## Ba2NdPaO6 in Fm-3m
MACE-MPA-0 (machine-learned potential) results
formation energy: -3.4 eV per atom